According to DFT-PBE, GaAl3O6 (space group P2, #3) has a density ρ of 4.51 g/cc, an energy above the lowest-energy combination of other phases of 18 meV/atom and a cohesive energy of 5.84 eV/atom.
At the r2SCAN+rVV10 level, CrSCl (space group I41md) shows a density ρ of 3.38 g/cc, an energy above the lowest-energy combination of other phases of 20 meV/atom and a cohesive energy of 3.99 eV/atom.